Computed values

compound & symmetry & measured & functional & modulus of rigidity [GPa] & elastic modulus (E) [GPa] \\
\hline
Cr3Ir & Pm-3n & - & GGA-PBE & 106 & 274 \\
TiB & Pnma & Young's modulus = 467 GPa (whisker) & GGA-PBE & 190.4 & 437 \\
rhombohedral K2 Te7 & R$\bar{3}$, No. 148 & - & r2SCAN+rVV10 & 10 & 26 \\
cubic Pb1 Pd1 Te1 & P2$_1$3, No. 198 & - & r2SCAN+rVV10 & 24.8 & 67.5 \\
TaIrSi & Pnma & - & r²SCAN & 139 & 358 \\
hexagonal Cd1 Sn1 Sr1 & P6$_3$mc, No. 186 & - & r²SCAN & 29.6 & 72 \\
trigonal As1 K1 O6 Te1 & P312, No. 149 & - & r2SCAN+rVV10 & 37 & 94 \\
cubic Eu1 Na1 O6 W2 & Fm$\bar{3}$m, No. 225 & - & r²SCAN & 94 & 248 \\
triclinic Cr1 F2 O4 W1 & P1, No. 1 & - & r2SCAN+U & 61.5 & 125 \\
rhombohedral Sb3 Sn1 & R$\bar{3}$m, No. 166 & - & r²SCAN & 18 & 46 \\
SrZnIn & P63/mmc & - & r²SCAN & 25 & 61 \\
orthorhombic Ru1 Se1 Sn1 & Pmn2$_1$, No. 31 & - & r²SCAN & 79.9 & 197 \\
hessite (Ag$_2$Te) & - & - & r2SCAN+rVV10 & 16 & 41 \\
hexagonal epsilon-NbN & - & NbN (phase not stated): shear modulus = 156 GPa (isotropic average); NbN (ε, hexagonal, P63/mmc): Young's modulus = 480 GPa & GGA-PBE & 206 & 507 \\
beta-ReO$_2$ & - & - & r²SCAN & 168 & 423 \\
BeGa2O4 & Fd-3m & - & GGA-PBE & 111.3 & 278 \\